Simulation summary

Calculations on TiGeSiO₆ [P2] (-3% biaxial strain in the (001) plane, other dimensions held) with r2SCAN meta-GGA (remark: doubtful) yield an electron effective mass m* of 4.01 m_e.
Calculations on Cs₂PbSnI₆ [P4/m] with revPBE+D3(BJ) yield an electron effective mass m* of 0.12 m_e.
Calculations on MgZn4O5 [R3m] (+3% biaxial strain in the (0001) plane) with DFT-LDA yield an electron effective mass m* of 0.14 m_e.
With WC, we obtain for a 2D form of BiSbTe₃ (+1.5% biaxial strain in its plane) an electron effective mass m* of 0.09 m_e.
Calculations on CaZn₂P₂ [P3̄m1] (+0.75% biaxial strain in the (11-20) plane) with PBE+D3 yield an electron effective mass m* of 0.33 m_e.
With GGA-PBEsol, we obtain for SnHfSiO₆ [P2] (+3% uniaxial strain along [010]) an electron effective mass m* of 0.83 m_e.
Calculations on Na6S5O [P31m] (+3.6% biaxial strain in the (0001) plane, other dimensions held) with mBJ yield an electron effective mass m* of 0.42 m_e.
With rev-vdW-DF2, we obtain for SnF₄ [I4/mmm] (-1.6% biaxial strain in the (001) plane) an electron effective mass m* of 0.57 m_e.
Calculations on ordered Hf₀.₅Zr₀.₅SnS₄ [C2/m] (+1% uniaxial strain along [010]) with GLLB-SC yield an electron effective mass m* of 0.26 m_e.
With LDA (VWN), we obtain for GaBP₂ [P3m1] an electron effective mass m* of 0.32 m_e.
With GGA-PBEsol, we obtain for In7P6As [R3m] (+0.8% biaxial strain in the (0001) plane) (remark: doubtful: the gap is so narrow that the bands may be inverted) an electron effective mass m* of 0.03 m_e.
With GGA-PBEsol, we obtain for ordered Ge₀.₁Si₀.₉ [Cm] (-2% uniaxial strain along [010]) (remark: doubtful: the gap is so narrow that the bands may be inverted) an electron effective mass m* of 0.26 m_e.
Calculations on Al₃P₂As [Imm2] with r2SCAN meta-GGA (remark: doubtful) yield an electron effective mass m* of 0.32 m_e.
With GGA-PBE, we obtain for ordered ZnS₀.₅Te₀.₅ [P4̄m2] (-1.5% biaxial strain in the (110) plane) an electron effective mass m* of 0.12 m_e.
Calculations on MgGe₃O₄ [Amm2] with rev-vdW-DF2 yield an electron effective mass m* of 0.42 m_e.
Calculations on a 2D form of PtSe₂ with GGA-PBEsol yield an electron effective mass m* of 0.27 m_e.
Calculations on gamma-MgH2 [Pbcn] (+1% biaxial strain in the (001) plane) with TPSS (remark: doubtful) yield an electron effective mass m* of 0.42 m_e.
With PBE+D3, we obtain for rhombohedral Al₄C₃ [R3̄m] (-0.8% biaxial strain in the (0001) plane) an electron effective mass m* of 0.34 m_e.
Calculations on ordered InGa₀.₅Al₀.₅O₃ [P6̄m2] with PBEsol+D3 yield an electron effective mass m* of 0.23 m_e.
With DFT-LDA, we obtain for TiSiC₂ [P3m1] (+2.4% biaxial strain in the (0001) plane, other dimensions held) (remark: doubtful) an electron effective mass m* of 0.30 m_e.
With GGA-PBE, we obtain for Pb₂BiNbO₆ [Amm2] (-1% biaxial strain in the (010) plane) (remark: doubtful) an electron effective mass m* of 0.78 m_e.
With AM05, we obtain for AgCu₂Br₃ [Cmcm] (remark: doubtful: it relaxed to a cell whose proportions differ from the given one's by over 8%) an electron effective mass m* of 0.40 m_e.
Calculations on CaH₂GeO₄ [I4̄2d] with r2SCAN meta-GGA yield an electron effective mass m* of 0.44 m_e.
Calculations on RbCd₂AsSe [I4̄m2] with mBJ yield an electron effective mass m* of 0.11 m_e.